Measurements on Mn3Si (Fm-3m) find a formation enthalpy of -25.6 kcal/mol (298 K). With r2SCAN, we obtain for Mn3Si (Fm-3m) an energy of formation of -0.20 eV/atom.
Calculations on Co₃(C₂O₄)(SeO₃)₂ (C2/m) with r2SCAN+U yield an energy of formation of -1.20 eV/atom.
Calculations on BaAgAuGeSe₄ (C2) with r2SCAN+rVV10 yield an energy of formation of -0.81 eV/atom.
Calculations on GaAlTeO₆ (P4₂nm) with r2SCAN yield an energy of formation of -2.02 eV/atom.
With r2SCAN+rVV10, we obtain for AlCr₃VTe₈ (R3m) an energy of formation of -0.46 eV/atom.
Calculations on Cd5Se4S (P3m1) with r2SCAN+rVV10 yield an energy of formation of -0.73 eV/atom.
Calculations on Sr₂MoO₅ (P1) with r2SCAN yield an energy of formation of -2.77 eV/atom.
With r2SCAN, we obtain for tetragonal Ruddlesden-Popper Sr₃Hf₂O₇ an energy of formation of -3.51 eV/atom.